formula & space group & functional & K_0 [GPa] \\
\hline
rhombohedral ZrGeO3 & R-3 & r2SCAN+U+rVV10 & 43 \\
LiMgAs & F-43m & r2SCAN & 51 \\